Simulation summary

We ran RPBE//rev-vdW-DF2 on the reaction CCCHCHCCO* → CCHCHCC* + CO* on Mo(111) (remark: not checked against measurements) and found that its ΔEr (each adsorbed species calculated separately) is 0.43 eV.